Computed values

Task: estimate the r2SCAN result for TiFeGe2 (Pbam).
Answer: states at the Fermi level per eV per atom of its element (Ti 3d) 0.80, states at the Fermi level per eV per atom of its element (Fe 3d) 0.74, states at the Fermi level per eV per atom of its element (Ge 4s) 0.028 and states at the Fermi level per eV per atom of its element (Ge 4p) 0.16

Task: estimate the r2SCAN result for the Gd-Al compound Gd2Al (Pnma).
Answer: states at the Fermi level per eV per atom of its element (Gd 5d) 0.81, states at the Fermi level per eV per atom of its element (Gd 4f) 0.030 and states at the Fermi level per eV per atom of its element (Al 3p) 0.53